First-principles data

1. Ta2O5 in I41/amd, ion: Li, by: interstitial, directions: 3: r2SCAN (on a learned potential's structures, which DFT didn't relax again where its forces were small, with any size correction from that potential's own relaxations) migration barrier for interstitial Li in all three directions 0.94 eV